According to r2SCAN, GdScCu₄ in No. 58 (remark: doubtful: it includes the strain energy of another functional's geometry) has an energy relative to the Pmna order of -1.787 meV/atom.